La2PbHfO6 (R-3, No. 148), P = 6 GPa by rev-vdW-DF2 -> calculated smallest valence-to-conduction band gap at the same k-point 2.361 eV
Cs4CdNi3F12 (R-3m) by DFT (PBE) -> net spin moment 0.30 μB per atom